Simulation summary

Calculations on GaCaGe in C2/m with r2SCAN yield a Ge 4p PDOS per atom integrated over occupied states of 3.3 and a mean energy of the filled germanium 4p states measured from the Fermi level of -2.93 eV.
Calculations on GaTiCu2 in Fm-3m with r2SCAN yield a Ga 4p PDOS per atom integrated over occupied states of 3.0 and a mean energy of the filled gallium 4p states measured from the Fermi level of -3.84 eV.